compound & system & theory & remark & result \\
\hline
gaseous GeH3(NHtBu) & name: (tert-butylamino)germane & binary-encounter-Bethe (BEB) theory on G0W0 levels//ωB97X-D3(BJ) & not checked against measurements & total ionisation cross section σ$_{ion}$ for 10 eV electrons 0.168 Å²; total ionisation cross section σ$_{ion}$ for 12 eV electrons 0.519 Å²; total ionisation cross section σ$_{ion}$ for 15 eV electrons 2.55 Å²; total ionisation cross section σ$_{ion}$ for 20 eV electrons 6.97 Å²; total ionisation cross section σ$_{ion}$ for 30 eV electrons 13.3 Å²; total ionisation cross section σ$_{ion}$ for 50 eV electrons 18.1 Å² \\
gaseous Nb(SiMe3)F4 & name: tetrafluoro(trimethylsilyl)niobium & binary-encounter-Bethe (BEB) theory on Hartree-Fock orbitals with an ωB97M-V threshold & not checked against measurements & total ionisation cross section σ$_{ion}$ for 10 eV electrons 0.104 Å²; total ionisation cross section σ$_{ion}$ for 12 eV electrons 0.408 Å²; total ionisation cross section σ$_{ion}$ for 15 eV electrons 1.25 Å²; total ionisation cross section σ$_{ion}$ for 20 eV electrons 4.33 Å²; total ionisation cross section σ$_{ion}$ for 30 eV electrons 10.3 Å²; total ionisation cross section σ$_{ion}$ for 50 eV electrons 15.9 Å² \\
gaseous AlHCl & name: chlorohydridoaluminium & binary-encounter-Bethe (BEB) theory on G0W0 levels//ωB97X-D3(BJ) & not checked against measurements & total ionisation cross section σ$_{ion}$ for 10 eV electrons 0.230 Å²; total ionisation cross section σ$_{ion}$ for 12 eV electrons 0.542 Å²; total ionisation cross section σ$_{ion}$ for 15 eV electrons 1.75 Å²; total ionisation cross section σ$_{ion}$ for 20 eV electrons 3.76 Å²; total ionisation cross section σ$_{ion}$ for 30 eV electrons 6.01 Å²; total ionisation cross section σ$_{ion}$ for 50 eV electrons 7.35 Å² \\
gaseous GaH2(NEtMe) & name: (ethylmethylamido)dihydridogallium & binary-encounter-Bethe (BEB) theory on G0W0 levels//ωB97X-D3(BJ) & not checked against measurements & total ionisation cross section σ$_{ion}$ for 10 eV electrons 0.243 Å²; total ionisation cross section σ$_{ion}$ for 12 eV electrons 0.736 Å²; total ionisation cross section σ$_{ion}$ for 15 eV electrons 2.26 Å²; total ionisation cross section σ$_{ion}$ for 20 eV electrons 5.71 Å²; total ionisation cross section σ$_{ion}$ for 30 eV electrons 10.6 Å²; total ionisation cross section σ$_{ion}$ for 50 eV electrons 14.5 Å² \\
gaseous SnMe3(SiH3) & name: trimethyl(silyl)tin & binary-encounter-Bethe (BEB) theory on G0W0 levels//ωB97X-D3(BJ) & not checked against measurements & total ionisation cross section σ$_{ion}$ for 10 eV electrons 0.0965 Å²; total ionisation cross section σ$_{ion}$ for 12 eV electrons 1.05 Å²; total ionisation cross section σ$_{ion}$ for 15 eV electrons 3.40 Å²; total ionisation cross section σ$_{ion}$ for 20 eV electrons 8.30 Å²; total ionisation cross section σ$_{ion}$ for 30 eV electrons 14.6 Å²; total ionisation cross section σ$_{ion}$ for 50 eV electrons 18.7 Å² \\
gaseous BBr3(NHMe2) & name: tribromo(dimethylamine)boron & binary-encounter-Bethe (BEB) theory on G0W0 levels//ωB97X-D3(BJ) & not checked against measurements & total ionisation cross section σ$_{ion}$ for 10 eV electrons 0.138 Å²; total ionisation cross section σ$_{ion}$ for 12 eV electrons 1.88 Å²; total ionisation cross section σ$_{ion}$ for 15 eV electrons 5.23 Å²; total ionisation cross section σ$_{ion}$ for 20 eV electrons 10.8 Å²; total ionisation cross section σ$_{ion}$ for 30 eV electrons 18.0 Å²; total ionisation cross section σ$_{ion}$ for 50 eV electrons 23.2 Å² \\
gaseous GeCl2(OiPr) & name: dichloro(isopropoxo)germanium & binary-encounter-Bethe (BEB) theory on G0W0 levels//ωB97X-D3(BJ) & not checked against measurements & total ionisation cross section σ$_{ion}$ for 10 eV electrons 0.0632 Å²; total ionisation cross section σ$_{ion}$ for 12 eV electrons 0.362 Å²; total ionisation cross section σ$_{ion}$ for 15 eV electrons 2.51 Å²; total ionisation cross section σ$_{ion}$ for 20 eV electrons 7.18 Å²; total ionisation cross section σ$_{ion}$ for 30 eV electrons 13.8 Å²; total ionisation cross section σ$_{ion}$ for 50 eV electrons 19.2 Å² \\
gaseous SiMe(NHMe) & name: methyl(methylamido)silicon & binary-encounter-Bethe (BEB) theory on G0W0 levels//ωB97X-D3(BJ) & not checked against measurements & total ionisation cross section σ$_{ion}$ for 10 eV electrons 0.467 Å²; total ionisation cross section σ$_{ion}$ for 12 eV electrons 1.25 Å²; total ionisation cross section σ$_{ion}$ for 15 eV electrons 2.67 Å²; total ionisation cross section σ$_{ion}$ for 20 eV electrons 5.59 Å²; total ionisation cross section σ$_{ion}$ for 30 eV electrons 9.51 Å²; total ionisation cross section σ$_{ion}$ for 50 eV electrons 12.4 Å² \\
gaseous MoFCl4 & name: tetrachlorofluoromolybdenum & binary-encounter-Bethe (BEB) theory on Hartree-Fock orbitals with an ωB97M-V threshold & not checked against measurements; its ionization threshold is unsure & total ionisation cross section σ$_{ion}$ for 10 eV electrons 0.0112 Å²; total ionisation cross section σ$_{ion}$ for 12 eV electrons 0.144 Å²; total ionisation cross section σ$_{ion}$ for 15 eV electrons 1.30 Å² \\
gaseous AlMe2(SH) & name: dimethyl(sulfanyl)aluminium & binary-encounter-Bethe (BEB) theory on G0W0 levels//ωB97X-D3(BJ) & not checked against measurements & total ionisation cross section σ$_{ion}$ for 10 eV electrons 0.0124 Å²; total ionisation cross section σ$_{ion}$ for 12 eV electrons 0.781 Å²; total ionisation cross section σ$_{ion}$ for 15 eV electrons 2.53 Å²; total ionisation cross section σ$_{ion}$ for 20 eV electrons 6.11 Å²; total ionisation cross section σ$_{ion}$ for 30 eV electrons 10.7 Å²; total ionisation cross section σ$_{ion}$ for 50 eV electrons 13.7 Å² \\
gaseous SiH3(Me-amd) & name: (N,N'-dimethylacetamidinato)silane & binary-encounter-Bethe (BEB) theory on G0W0 levels//ωB97X-D3(BJ) & not checked against measurements & total ionisation cross section σ$_{ion}$ for 10 eV electrons 0.308 Å²; total ionisation cross section σ$_{ion}$ for 12 eV electrons 0.971 Å²; total ionisation cross section σ$_{ion}$ for 15 eV electrons 2.93 Å²; total ionisation cross section σ$_{ion}$ for 20 eV electrons 7.45 Å²; total ionisation cross section σ$_{ion}$ for 30 eV electrons 14.0 Å²; total ionisation cross section σ$_{ion}$ for 50 eV electrons 19.1 Å² \\
gaseous [CuBr]2 & name: copper monobromide dimer & binary-encounter-Bethe (BEB) theory on G0W0 levels//ωB97X-D3(BJ) & not checked against measurements & total ionisation cross section σ$_{ion}$ for 10 eV electrons 0.115 Å²; total ionisation cross section σ$_{ion}$ for 12 eV electrons 0.846 Å²; total ionisation cross section σ$_{ion}$ for 15 eV electrons 2.58 Å²; total ionisation cross section σ$_{ion}$ for 20 eV electrons 5.13 Å²; total ionisation cross section σ$_{ion}$ for 30 eV electrons 8.74 Å²; total ionisation cross section σ$_{ion}$ for 50 eV electrons 12.3 Å² \\